At the rev-vdW-DF2//r2SCAN+rVV10 level, the reaction C2H3O2* → CH3* + CO2 at a full inhibitor layer of acetic acid (bound by AcOH + OH* → C2H3O2* + H2O; 3.8 per nm²) on model Ru native oxide: disordered RuO₂ overlayer on Ru(0001), 3.8 OH per nm² (1.57 nm² of surface per supercell) (remark: r2SCAN+rVV10 missed its lab check on layers' densities and losses; a higher saddle may lie on the way; a structure isn't fully relaxed; its electronic state is in doubt; one patch of a glass that a learned potential made) shows an activation barrier of 1.94 eV.

According to optB88-vdW//r2SCAN+rVV10, the reaction Ru(dmbd)(CO)2* + H2 → Ru(dmbd)(CO)(H2)* + CO on amorphous HfO₂ slab with a coverage of 6.7 OH nm⁻², holding the Ru(dmbd)(CO)₂ fragment left when Ru(dmbd)(CO)₃ loses CO (1.19 nm² of surface per supercell) (remark: not checked against measurements; one patch of a glass that a learned potential made; the ligand could probably leave far faster unaided; the precursor's own reaction is doubtful) has an activation barrier (from the adsorbed state) of 1.77 eV and a transition-state energy (relative to the separated reactants) of 1.64 eV.

According to HSE06-D3(BJ)//r2SCAN+rVV10, the reaction MoOF3* + H2 → MoHF3(OH)* on hydroxylated monoclinic ZrO₂(1̄11) (4.5 bridging OH per nm²) bearing the product of O-H* + MoOF₄ → O-MoOF₃* + HF (1.33 nm² of surface per supercell) (remark: not checked against measurements; includes a rearrangement of the surface) has an activation barrier (from the adsorbed state) of 1.48 eV.

According to r2SCAN+rVV10, the reaction Hf(NMe2)4 → C8H23HfN4* + H* (by C-H scission; Hf(NMe2)4 = tetrakis(dimethylamido)hafnium) at a full inhibitor layer of butanethiol (bound by BuSH → C4H9S* + H*; 4.4 per nm²) on unpassivated (010)-oriented NiSi (Pnma axes, with b the smallest lattice constant) (1.13 nm² of surface per supercell) (remark: not checked against measurements; crowded by its periodic images; the slab has a lower form) has an activation barrier (from the adsorbed state) of 2.66 eV.

According to RPBE//r2SCAN+rVV10, the reaction C5H14NSi* → CH3* + C4H11NSi* at a full inhibitor layer of (dimethylamino)trimethylsilane (bound by SiMe3(NMe2) → SiC5H14N* + ½ H2; 2.0 per nm²) on bare cobalt(0001) (1.47 nm² of surface per supercell) (remark: r2SCAN+rVV10 missed its lab check on layers' densities and losses) has an activation barrier of 1.35 eV.

At the r2SCAN+rVV10 level, the reaction C6H9* + H2O → BuCCH + OH* at a full inhibitor layer of 1-hexyne (bound by BuCCH → C6H9* + ½ H2; 5.4 per nm²) on bare W(110) (1.48 nm² cell) (remark: this method missed its lab check on layers' densities and losses) shows an activation barrier (from the adsorbed state) of 0.40 eV, a transition-state energy (relative to the separated reactants) of -0.05 eV, a reaction energy (from the separated reactants to the adsorbed products) of -1.59 eV, a reaction energy (from the separated reactants to the separated products) of 2.90 eV and a desorption energy of the gaseous product of 4.50 eV.

According to RPBE//r2SCAN+rVV10, the reaction RuCp2 → C10H9Ru* + H* (by C-H scission; RuCp2 = bis(cyclopentadienyl)ruthenium) on bare (100) face of TiC (1.21 nm² of surface per supercell) (remark: r2SCAN+rVV10 missed its lab check on barriers) has an activation barrier (from the adsorbed state) of 1.34 eV and a transition-state energy (relative to the separated reactants) of 1.62 eV.

At the optB88-vdW//r2SCAN+rVV10 level, the reaction Si3H8 → SiH(SiH3)2* + H* (opening one of the surface's Si-Si bonds) on (110) face of silicon in which every outermost atom carries one hydrogen atom (1.25 nm² of surface per supercell) (remark: r2SCAN+rVV10 missed its lab check on barriers) shows an activation barrier (from the adsorbed state) of 2.54 eV and a transition-state energy (relative to the separated reactants) of 2.05 eV.

According to rev-vdW-DF2//r2SCAN+rVV10, the reaction C2H5O* → C2H5* + O* at a full inhibitor layer of ethanol (bound by EtOH → C2H5O* + ½ H2; 6.7 per nm²) on bare (100) face of TiN (1.78 nm² of surface per supercell) (remark: r2SCAN+rVV10 missed its lab check on layers' densities and losses) has an activation barrier of 2.00 eV.

At the r2SCAN+rVV10 level, the reaction AlCl3 → AlCl* + Cl* + Cl* (in which further bonds part too) on bare molybdenum(110) (1.12 nm² of surface per supercell) (remark: this method missed its lab check on barriers; the saddle may be that of another motion) shows an activation barrier (from the adsorbed state) of 0.19 eV and a transition-state energy (relative to the separated reactants) of -2.69 eV.

According to r2SCAN+rVV10, the reaction HfCp(NMe2)3 → C11H22HfN3* + H* (by C-H scission; HfCp(NMe2)3 = (cyclopentadienyl)tris(dimethylamido)hafnium) at a full inhibitor layer of (dimethylamino)trimethylsilane (bound by SiMe3(NMe2) → SiC5H14N* + ½ H2; 1.9 per nm²) on bare Ru(0001) (1.57 nm² cell) (remark: not checked against measurements; an unconfirmed saddle; the inhibitors move aside, over an unknown barrier) has an activation barrier (from the adsorbed state) of 1.17 eV.

At the rev-vdW-DF2//r2SCAN+rVV10 level, the reaction Si-H* + Hf(NMe2)4 → Si-NMe2* + HfH(NMe2)3 (Hf(NMe2)4 = tetrakis(dimethylamido)hafnium) on β-Si3N4(0001) with 6.0 Si-H and 6.0 NH per nm² (1.50 nm² cell) (remark: r2SCAN+rVV10 missed its lab check on barriers) shows an activation barrier (from the adsorbed state) of 1.28 eV and a transition-state energy (relative to the separated reactants) of 0.62 eV.